Calculated properties

Y4SbP2Se in No. 10 by DFT (PBEsol) => bulk modulus 83 GPa
CuAlTe2 in Pm by rVV10 => bulk modulus 26 GPa
Ir5Si in No. 65 by PET-OMat-S (machine-learned potential) => bulk modulus 304 GPa
Zn2Hg5S7 in No. 119 by PET-OMat-S (machine-learned potential) => bulk modulus 54 GPa
Au2Ni in No. 139 by PET-OMat-S (machine-learned potential) => bulk modulus 150 GPa
Al6AgBa in No. 123 by PET-OMat-S (machine-learned potential) => bulk modulus 56 GPa
ordered ScAl0.5In1.5Se3 in No. 8 by DFT (r2SCAN) (remark: doubtful: the cells may differ in a second way, such as a distortion that only some of them made, so their differences needn't come from the stated change) => bulk modulus 20 GPa
Pd3Nb3Ti3ZrHf2 in No. 35 by DFT (PBEsol) => bulk modulus 153 GPa